Computed values

When Rb2Li2BaF7 in I4/mmm is calculated with HSE06 hybrid DFT, the theoretical single-spin-channel band gap is 9.52 eV.